DFT results

1. epsilon-Fe5Al8, gap: HSE06: r2SCAN, with independent particles thickness for OD 3 at 193 nm 39 nm, 193 nm refractive index (RI) of the film 1.38, k (film, λ = 193 nm) 2.79
2. La3O3Se (R-3), gap: HSE06: r2SCAN+rVV10 with the gap of HSE06, with independent particles thickness for OD 3 at 193 nm 89 nm, 193 nm refractive index (RI) of the film 2.36, k (film, λ = 193 nm) 1.17
3. Cu2HgSnTe2Se2 (C2), gap: HSE06: r2SCAN+rVV10, with independent particles thickness for OD 3 at 193 nm 55 nm, 193 nm refractive index (RI) of the film 1.81, k (film, λ = 193 nm) 1.95
4. Pd5GaP (P4/mmm, no. 123), gap: HSE06: r2SCAN, with independent particles thickness for OD 3 at 193 nm 72 nm, 193 nm refractive index (RI) of the film 1.72, k (film, λ = 193 nm) 1.48
5. Ta2PdAl3 (P6_3/mmc, no. 194), gap: HSE06: PBEsol, with independent particles thickness for OD 3 at 193 nm 40 nm, 193 nm refractive index (RI) of the film 1.99, k (film, λ = 193 nm) 2.63
6. LaAuCd (P-62m, no. 189), gap: HSE06: r2SCAN, with independent particles thickness for OD 3 at 193 nm 68 nm, 193 nm refractive index (RI) of the film 1.28, k (film, λ = 193 nm) 1.63
7. Mg2Ag6In (P4_2/mnm, no. 136), gap: HSE06: r2SCAN, with independent particles thickness for OD 3 at 193 nm 92 nm, 193 nm refractive index (RI) of the film 0.88, k (film, λ = 193 nm) 1.23
8. Y2CH (R-3m, no. 166), gap: HSE06: r2SCAN, with independent particles thickness for OD 3 at 193 nm 73 nm, 193 nm refractive index (RI) of the film 1.98, k (film, λ = 193 nm) 1.46
9. TiW2Si6 (C222, no. 21), gap: HSE06: r2SCAN, with independent particles thickness for OD 3 at 193 nm 28 nm, 193 nm refractive index (RI) of the film 2.37, k (film, λ = 193 nm) 3.58
10. Mo5As4 (I4/m, no. 87), gap: HSE06: r2SCAN, with independent particles thickness for OD 3 at 193 nm 40 nm, 193 nm refractive index (RI) of the film 1.87, k (film, λ = 193 nm) 2.66
11. YHf2Ru3 (P4/mmm), gap: HSE06: PBEsol, with independent particles thickness for OD 3 at 193 nm 37 nm, 193 nm refractive index (RI) of the film 1.88, k (film, λ = 193 nm) 2.82
12. LuPtAu2 (Pmmn), gap: HSE06: r2SCAN, with independent particles thickness for OD 3 at 193 nm 55 nm, 193 nm refractive index (RI) of the film 1.59, k (film, λ = 193 nm) 1.95
13. Ti3GaC (Cmcm, no. 63), gap: HSE06: r2SCAN, with independent particles thickness for OD 3 at 193 nm 43 nm, 193 nm refractive index (RI) of the film 1.85, k (film, λ = 193 nm) 2.45
14. 6H-SrMnO3 (P63/mmc), gap: HSE06: r2SCAN with the gap of HSE06, with independent particles thickness for OD 3 at 193 nm 107 nm, 193 nm refractive index (RI) of the film 1.68, k (film, λ = 193 nm) 1.00
15. V2AlN (P63/mmc), gap: HSE06: PBEsol, with independent particles thickness for OD 3 at 193 nm 41 nm, 193 nm refractive index (RI) of the film 1.72, k (film, λ = 193 nm) 2.58
16. spinel Sn3N4, gap: HSE06: r2SCAN+rVV10 with the gap of HSE06, with independent particles thickness for OD 3 at 193 nm 105 nm, 193 nm refractive index (RI) of the film 2.87, k (film, λ = 193 nm) 0.97